Computed values

Task: estimate the r2SCAN meta-GGA result for a Cl–N defect pair (Cl(O)–N(O)) in corundum (Al₂O₃) (charge 0).
Answer: ⟨q_Bader⟩ over 2 Al atoms at 1.6 Å from the defect centre 2.48 e, Bader charge on a single O atom at 2.3 Å from the defect centre -1.67 e, Bader charge on a single Al atom at 2.3 Å from the defect centre 2.49 e, ⟨q_Bader⟩ over 2 O atoms at 2.4 Å from the defect centre -1.67 e, Bader charge on a single Al atom at 2.5 Å from the defect centre 2.49 e and ⟨q_Bader⟩ over 2 O atoms at 3.0 Å from the defect centre -1.67 e